Crystal  Symmetry  Case  Method  Remark  Result
rhombohedral lanthanum aluminum oxide  R-3c  point defect Naᵢ, most stable configuration on the diffusion path  r²SCAN  rough, as the host's stress is far from linear; not checked against measurements  defect relaxation volume in charge state +1 at E_F = E_VBM 15.8 Å³; V_rel (q = +1, E_F = CBM) 14.8 Å³
theta-TaN  P-6m2  Ga on Ta's site next to a vacancy of Ta, in the lowest form on its migration path  r²SCAN  a rival form or path lies close; not checked against measurements  defect relaxation volume -3.6 Å³
gallium(III) nitride (GaN)  -  v_Ga–Fᵢ, lowest-energy configuration for each charge state  DD-r²SCAN  not checked against measurements  defect relaxation volume in charge state -1 at E_F = E_VBM 7.3 Å³; V_rel (q = -1, E_F = CBM) 1.3 Å³; gradient of formation energy against tensile biaxial strain, (001) plane, charge -1, p-type limit (E_F at VBM) -113 meV/%; lowest slope of formation energy vs. tensile strain among defect orientations, uniaxial stress along [100], charge -1, Fermi level at the valence band maximum -66 meV/%; formation energy change per unit tensile strain under [100] uniaxial stress, highest value over orientations, q = -1, E_F at the valence band maximum -16 meV/%
4H-silicon carbide  -  point defect Snᵢ, most stable configuration on the diffusion path  r²SCAN  a rival form or path lies close; not checked against measurements  defect relaxation volume in charge state +2 at E_F = E_VBM 21.2 Å³; V_rel (q = +2, E_F = CBM) 21.9 Å³
zinc-blende GaAs  F-43m  interstitial Si, in the lowest form on its migration path  r²SCAN  this method missed its lab check  defect relaxation volume in charge state +2 at E_F = E_VBM 19.9 Å³; V_rel (q = +2, E_F = CBM) 55.4 Å³
iridium (Ir)  Fm-3m  point defect Fᵢ  r²SCAN  -  relaxation volume V_rel calculated with a supercell of 216 lattice sites 15.0 Å³; separation between the defect atom and its nearest Ir neighbour 2.01 Å; Bader charge of the F defect atom -0.66 e
θ-CuAl2  I4/mcm  Re on Cu's site  r²SCAN  not checked against measurements  defect relaxation volume 7.1 Å³; strain derivative of the formation energy under tensile biaxial strain in the (001) plane -83 meV/%; strain derivative of the defect formation energy under uniaxial tension along [100] -26 meV/%
orthorhombic nickel monosilicide  Pnma  point defect Sc_Ni  r²SCAN  not checked against measurements  defect relaxation volume 14.1 Å³; strain derivative of the formation energy under tensile biaxial strain in the (001) plane -134 meV/%; strain derivative of the defect formation energy under uniaxial tension along [100] -43 meV/%